First-principles data

α-Ta, Mg substitutional
functional: DFT-PBEsol
remark: this method missed its lab check
defect relaxation volume: 1.5 Å³
dE_f/dε for biaxial strain in the (110) plane, tension positive: -19 meV/%
∂E_form/∂ε for [100] uniaxial loading with free lateral relaxation, tensile strain positive: -5 meV/%

InGaZnO4 (indium gallium zinc oxide) (P2/m, monoclinic), P incorporated on the O sublattice, with its cations ordered, in its lowest form at each charge
functional: DFT-HSE06
remark: not checked against measurements
charge-state -1 relaxation volume, Fermi level pinned to the valence band edge: 17.1 Å³
defect relaxation volume in charge state -1 at EF = E_CBM: 13.4 Å³
strain derivative of the defect formation energy, dE_f/dε, for biaxial tension in the (001) plane, q = -1, EF at the VBM: -166 meV/%
∂E_form/∂ε for [100] uniaxial loading with free lateral relaxation, tensile strain positive, charge -1, Fermi energy at the VBM: -52 meV/%